Computed values

When YCo3Ge2 [P6/mmm] is calculated with r2SCAN, the intraband plasma frequency is 4.24 eV, the root mean square (RMS) electron velocity on the Fermi surface is 5.14 ×10⁵ m/s, the resistivity–mean free path product (ρλ) is 15.0 ×10⁻¹⁶ Ω m², the lowest free-carrier plasma energy is 2.44 eV, the maximum Drude plasma frequency is 6.48 eV and the product of bulk resistivity and mean free path (ρ0λ) along the optimal axis is 6.95 ×10⁻¹⁶ Ω m².

We ran r2SCAN on Pd5AlSb [P4/mmm] and found that its intraband plasma frequency is 3.52 eV, its root mean square (RMS) electron velocity on the Fermi surface is 7.35 ×10⁵ m/s, its resistivity–mean free path product (ρλ) is 31.0 ×10⁻¹⁶ Ω m², its lowest free-carrier plasma energy is 3.12 eV, its maximum Drude plasma frequency is 4.22 eV and its product of bulk resistivity and mean free path (ρ0λ) along the optimal axis is 22.8 ×10⁻¹⁶ Ω m².

We ran r2SCAN on MgAgAl₂ [#63] and found that its intraband plasma frequency is 6.19 eV, its root mean square (RMS) electron velocity on the Fermi surface is 9.70 ×10⁵ m/s, its resistivity–mean free path product (ρλ) is 13.4 ×10⁻¹⁶ Ω m², its lowest free-carrier plasma energy is 5.18 eV, its maximum Drude plasma frequency is 6.68 eV and its product of bulk resistivity and mean free path (ρ0λ) along the optimal axis is 11.7 ×10⁻¹⁶ Ω m².

We ran r2SCAN on Ti₅SnSb₂ [#140] and found that its intraband plasma frequency is 2.02 eV, its root mean square (RMS) electron velocity on the Fermi surface is 1.85 ×10⁵ m/s, its resistivity–mean free path product (ρλ) is 24.6 ×10⁻¹⁶ Ω m², its lowest free-carrier plasma energy is 1.66 eV, its maximum Drude plasma frequency is 2.58 eV and its product of bulk resistivity and mean free path (ρ0λ) along the optimal axis is 16.8 ×10⁻¹⁶ Ω m².

We ran r2SCAN on Hf₃Ir₂CuAl₃ [#189] and found that its intraband plasma frequency is 3.50 eV, its root mean square (RMS) electron velocity on the Fermi surface is 6.00 ×10⁵ m/s, its resistivity–mean free path product (ρλ) is 26.2 ×10⁻¹⁶ Ω m², its lowest free-carrier plasma energy is 1.17 eV, its maximum Drude plasma frequency is 5.83 eV and its product of bulk resistivity and mean free path (ρ0λ) along the optimal axis is 9.91 ×10⁻¹⁶ Ω m².

We ran r2SCAN on Mg3Co3Si8 [F-43m] and found that its intraband plasma frequency is 2.20 eV, its root mean square (RMS) electron velocity on the Fermi surface is 2.56 ×10⁵ m/s and its resistivity–mean free path product (ρλ) is 28.3 ×10⁻¹⁶ Ω m².

We ran r2SCAN+rVV10 on Ba₈RhAg₂ [#12] and found that its intraband plasma frequency is 1.35 eV, its root mean square (RMS) electron velocity on the Fermi surface is 2.31 ×10⁵ m/s, its resistivity–mean free path product (ρλ) is 67.4 ×10⁻¹⁶ Ω m², its lowest free-carrier plasma energy is 1.27 eV, its maximum Drude plasma frequency is 1.39 eV and its product of bulk resistivity and mean free path (ρ0λ) along the optimal axis is 62.5 ×10⁻¹⁶ Ω m².

We ran r2SCAN on BaCa₃Pd [#221] and found that its intraband plasma frequency is 2.83 eV, its root mean square (RMS) electron velocity on the Fermi surface is 4.03 ×10⁵ m/s, its resistivity–mean free path product (ρλ) is 27.2 ×10⁻¹⁶ Ω m² and its spin polarization of the current is -14 %.

We ran r2SCAN on YbGa₄ [#12] and found that its intraband plasma frequency is 3.31 eV, its root mean square (RMS) electron velocity on the Fermi surface is 5.75 ×10⁵ m/s, its resistivity–mean free path product (ρλ) is 28.1 ×10⁻¹⁶ Ω m², its lowest free-carrier plasma energy is 2.31 eV, its maximum Drude plasma frequency is 3.76 eV and its product of bulk resistivity and mean free path (ρ0λ) along the optimal axis is 22.7 ×10⁻¹⁶ Ω m².

When Ti₃Mn₈In [#8] is calculated with r2SCAN, the intraband plasma frequency is 1.46 eV, the root mean square (RMS) electron velocity on the Fermi surface is 1.41 ×10⁵ m/s, the resistivity–mean free path product (ρλ) is 35.5 ×10⁻¹⁶ Ω m², the lowest free-carrier plasma energy is 0.93 eV, the maximum Drude plasma frequency is 1.85 eV and the product of bulk resistivity and mean free path (ρ0λ) along the optimal axis is 22.5 ×10⁻¹⁶ Ω m².

When Y₂CuAl [#38] is calculated with r2SCAN, the intraband plasma frequency is 3.23 eV, the root mean square (RMS) electron velocity on the Fermi surface is 3.23 ×10⁵ m/s, the resistivity–mean free path product (ρλ) is 16.8 ×10⁻¹⁶ Ω m², the lowest free-carrier plasma energy is 2.44 eV, the maximum Drude plasma frequency is 4.22 eV and the product of bulk resistivity and mean free path (ρ0λ) along the optimal axis is 10.9 ×10⁻¹⁶ Ω m².

We ran r2SCAN on Ba₃Zn₂Sn₇ [#65] and found that its intraband plasma frequency is 3.25 eV, its root mean square (RMS) electron velocity on the Fermi surface is 5.73 ×10⁵ m/s, its resistivity–mean free path product (ρλ) is 29.4 ×10⁻¹⁶ Ω m², its lowest free-carrier plasma energy is 2.35 eV, its maximum Drude plasma frequency is 3.72 eV and its product of bulk resistivity and mean free path (ρ0λ) along the optimal axis is 23.4 ×10⁻¹⁶ Ω m².